Calculated properties

reaction Al(CH3)* + H* → Al* + CH4* on Al-terminated D023-ZrAl3(110) by RPBE//rev-vdW-DF2 => ΔE‡ from the separately adsorbed reactants 1.92 eV
Ge (germanium) (space group Fd-3m), ordered alloy with gallium at a site fraction x = 1/16 on the germanium sublattice, electrically neutral F-43m cell of Ge15Ga, shear loading along [11-2] on (111), fully relaxed apart from the imposed shear by r²SCAN => ε⊥ (normal to the slip plane) at shear strain γ = 1.4% 0.0 %, ε⊥ (normal to the slip plane) at shear strain γ = 3.5% -0.1 %, ε⊥ (normal to the slip plane) at shear strain γ = 7% 0.0 %, ε⊥ (normal to the slip plane) at shear strain γ = 10.5% 0.0 %, ε⊥ (normal to the slip plane) at shear strain γ = 14% 0.0 %, ε⊥ (normal to the slip plane) at shear strain γ = 17.5% 0.0 %
SiO2(101) (α-cristobalite, single SiOH: 4.9 nm⁻²), surface O atom (bonded to Si, and to W of the adsorbate; 0.3 Å below the adsorbate-free surface's top heavy atom) beside the adsorbed product of the step O-WCl4* + AlHMe2 → O-WHCl3* + AlMe2Cl (earlier: WCl5 binds at O-H and loses Cl as HCl), areal coverage of 0.61 per square nanometer by r2SCAN on r2SCAN+rVV10 geometries (remark: the product may have lower forms) => O Bader charge (ground state) -1.30 e, Q_Bader of O (final state, incl. core-hole charge) -0.80 e
one N atom on free-standing single-layer 1H-MoS2 with an opposite-face S divacancy of minimal separation by HSE06-D3(BJ) on r2SCAN+rVV10 geometries (remark: barely checked against measurements) => binding energy at the most stable site (relative to the free atom, positive if bound) 6.94 eV, ΔE relative to ½ N2, deepest site -2.07 eV, energy relative to an adatom on the pristine sheet, at its deepest site -5.90 eV